Calculated properties

Within PET-MAD, on a structure that it relaxed and DFT didn't, the (210) surface of orthorhombic rhodium silicide (Rh2Si) (space group Pnma) is found to have an adsorption energy E_ads of COOH (structure optimized and energy computed with a machine-learning interatomic potential) of -1.90 eV, an adsorption energy E_ads of HCOO (structure optimized and energy computed with a machine-learning interatomic potential) of -1.94 eV and a ΔE_ads(COOH) − ΔE_ads(HCOO) (MLIP energies, MLIP-optimized structure) of 0.03 eV.